Computed values

L12 ZrRh₃, (111) plane strained biaxially by +3.6%, remaining dimensions unchanged / HSE03 / density of states within about 0.2 eV of the Fermi level 0.667 states/eV per atom / mean Fermi velocity 5.464 10⁵ m/s / energy relative to the unstrained cell 61.21 meV/atom / mean in-plane stress, positive in tension 16.48 GPa
ordered Ge₀.₃₇₅Si₀.₆₂₅ (R3m, No. 160) / HISS+SOC / theoretical smallest direct gap 1.956 eV
GaGeO₃ (P3̄1m, No. 162) / LDA / hole mass (harmonic mean over directions) 0.853 m_e / shear modulus (Hill average) 62.63 GPa / Young's modulus (Hill average) 162.7 GPa / elastic constant C11 284.4 GPa / elastic constant C12 98.85 GPa
ordered In₀.₅Ga₀.₅SeI (P1, No. 1) / r²SCAN+D3(BJ)-ATM+SOC / theoretical band gap 1.31 eV
PbZnHg₂S₄ (I4̄2m, No. 121) / PBEsol (remark: doubtful) / mean electronic relative permittivity 8.198 / long-wavelength refractive index (mean over directions) 2.863
YAu4CuGa2 (P4/mmm) / HISS+SOC / density of states within about 0.2 eV of the Fermi level 0.310 states/eV per atom
B₅As₂Sb₃ (Imm2, No. 44) / PBEsol / longitudinal speed of sound in a polycrystal 6.498 km/s / transverse speed of sound in a polycrystal 4.105 km/s / elastic Debye temperature 533.2 K
Ta₃Nb₃As₃Sb₂P (C2, No. 5) / vdW-DF2 / lowest optical phonon at the zone centre (negative if imaginary) 72.61 cm⁻¹
ordered CrIn₀.₅Ga₀.₅O₃ (Pm, No. 6) / PBEsol+SOC / density of states within about 0.2 eV of the Fermi level 0.104 states/eV per atom / largest spin moment on one atom 2.875 μB / largest orbital moment on one atom, in size 0.031 μB
CsK2OI (P4/mmm) / PBEsol / energy of formation -1.31 eV/atom
Pb4CdSTe4 (R-3m), +2% uniaxial strain along [1-100] / HSE06 / mean transverse strain -0.647 %
ordered Cs₀.₅K₀.₅MgAs (P4mm, No. 99), lattice parameters set to CsKMg₂P₂ values / ωB97X / theoretical band gap 5.96 eV